{"compound": "CuFe₂InSe₄", "space_group": "#121", "method": "DFT (r2SCAN)", "phonon band centre [cm-1]": 147, "Debye characteristic temperature from the first moment of the phonon spectrum [K]": 282, "maximum phonon gap [cm-1]": 9, "zero-point energy [meV/atom]": 27.3, "cV(298 K) [kJ/(kg K)]": 0.313}
{"compound": "HgC₁₂N₆H₈Br₂", "space_group": "#2", "system": "hole carriers", "method": "r2SCAN+SOC", "remark": "The undoped crystal's own electrons and holes change the coefficient by 10 μV/K or more up to 10¹⁸ per cm³ at 900 K, and the second set's often at heavier doping and lower temperature too. Those values hang on the gap, and on giving electrons and holes the same relaxation time. r2SCAN usually makes a gap too narrow. HSE06 gives these bands a gap of 2.51 eV", "(S²σ/τ)_max at room temperature [×10¹⁰ W/(m K² s)]": 11, "(S²σ/τ)_max at T = 600 K [×10¹⁰ W/(m K² s)]": 17, "(S²σ/τ)_max at T = 900 K [×10¹⁰ W/(m K² s)]": 18}
{"compound": "Ag₂BeS₄Sn", "space_group": "#82", "method": "DFT (r2SCAN)", "static relative permittivity": 9.5}
{"compound": "GeLi₄O₄", "space_group": "#63", "system": "electron transport", "method": "HSE06+SOC", "(S²σ/τ)_max at room temperature [×10¹⁰ W/(m K² s)]": 3.1, "(S²σ/τ)_max at T = 600 K [×10¹⁰ W/(m K² s)]": 8.7, "(S²σ/τ)_max at T = 900 K [×10¹⁰ W/(m K² s)]": 15}